{"compound": "Li2MgGeO4", "space_group": "Pmn2_1", "method": "DFT (r2SCAN)", "average volume per atom [A^3/atom]": 10.8}
{"compound": "(101) Zr2Ti2C3 surface", "space_group": "C2/m", "method": "DFT (r2SCAN)", "adsorption energy of intact H2O (r²SCAN) [eV]": -0.90}
{"compound": "(CS2)(S12)", "space_group": "R-3m", "method": "r²SCAN+rVV10", "density [g/cc]": 2.01, "decomposition energy (negative if stable) [meV per atom]": 65, "crystal binding energy relative to isolated atoms [eV per atom]": 3.32}
{"compound": "ordered MgSn0.5Ge0.5P2", "space_group": "I-4", "method": "DFT (r2SCAN)", "remark": "no self-trapped carrier was found", "self-trapping energy for holes [eV]": 0.00}
{"compound": "Ca2Eu2In2N", "space_group": "I4_1/amd", "method": "DFT (r2SCAN)", "formation energy [eV per atom]": -0.77}
{"compound": "(101) K8Ag8Bi7AlCl40 surface", "space_group": "P-1", "method": "DFT (r2SCAN)", "remark": "perhaps lowered by a distortion", "surface energy [J m-2]": 0.16}
{"compound": "(001) LaMn2Ge2 surface", "space_group": "I4/mmm", "method": "DFT (r2SCAN)", "work function Φ [eV]": 2.57}
{"compound": "Ba3Mo2O9", "space_group": "R-3m", "method": "hybrid DFT (HSE06)", "computed E_g [eV]": 3.47}